First-principles data

Q: What does r²SCAN give for Sr3HgPtO6 [#167]?
A: The magnitude of C_Q(Hg) is 190 MHz and the highest Hg NQR frequency is 95.2 MHz.

Q: What does HSE06 give for Fe2PaWO8 [#119]?
A: The computed smallest direct band-gap energy E_g,dir is 1.37 eV and the computed E_g^SOC is 1.28 eV.

Q: What does HSE06 + SOC give for free carriers (electrons) in Sr4Bi2S [#64]?
A: The maximum PF/τ at 300 K is 1.7 ×10¹⁰ W/(m K² s), the maximum PF/τ at 600 K is 6.2 ×10¹⁰ W/(m K² s) and the maximum PF/τ at 900 K is 13 ×10¹⁰ W/(m K² s).

Q: What does r2SCAN + SOC give for RhPt2 [#139]?
A: The magnetocrystalline anisotropy constant is -4.19 MJ/m³ and the MAE is -1.2 meV per magnetic atom.

Q: What does r2SCAN with HSE06 band edges give for As at the Ge position in Sr3GeO5 [#130] (under the most favorable growth conditions for the defect)?
A: The formation energy in the 0 charge state with the Fermi level at the valence band maximum is 1.44 eV.

Task: estimate the r2SCAN with HSE06 band edges result for Mn on Zn's site in ZnInAlO4 [Cmcm] (in the growth that favours it most) (remark: further charges may be stable).
Answer: defect formation energy E^f for a mid-gap Fermi level 0.10 eV

Task: estimate the r2SCAN with HSE06 band edges result for Ta at the Ti position in h-BaTiO3 (position 2a, x/a = 0, y/b = 0, z/c = 0) (remark: further charges may be stable; The perfect crystal gains by a distortion that a defect or a carrier set off in another calculation, so it is probably unstable at 0 K, and these numbers are for the undistorted form).
Answer: trap level E_t − E_v (+/0) 3.31 eV

Q: What does r²SCAN give for MgS [#160] (remark: signs depend on the cell's orientation)?
A: The second harmonic generation (SHG) coefficient d31 is 0.75 pm/V, the second harmonic generation (SHG) coefficient d33 is -0.70 pm/V and the second harmonic generation (SHG) coefficient d22 is 0.64 pm/V.

Task: estimate the r2SCAN + SOC result for free carriers (electrons) in Bi2Ge3S6 [#160] (remark: The undoped crystal's own electrons and holes change the coefficient by 10 μV/K or more up to 10²¹ per cm³ at 300 K, up to 10²¹ at 600 K and up to 10²¹ at 900 K, and the second set's often at heavier doping and lower temperature too. Those values, of which some even have their sign reversed, hang on the overlap, and on giving electrons and holes the same relaxation time. r2SCAN can close a real gap. HSE06 gives these bands no gap).
Answer: S at carrier concentration 1e+21 cm⁻³ and T = 300 K 5 uV/K

Q: What does r²SCAN give for Rh5Si3 [Pbam]?
A: The lowest bulk plasmon energy is 20.28 eV and the width of the energy range where the principal components of Re ε differ in sign is 0.00 eV.

Task: estimate the r2SCAN + SOC result for Zr4MnIr3 [#139].
Answer: orbital magnetic moment of zirconium with spins along c -0.022 μB, orbital magnetic moment of manganese with spins along c 0.026 μB and Zr orbital moment for magnetization along the a axis -0.024 μB

Q: What does HSE06 give for Ba(O2)2 [#15]?
A: The computed electronic band gap is 0.55 eV.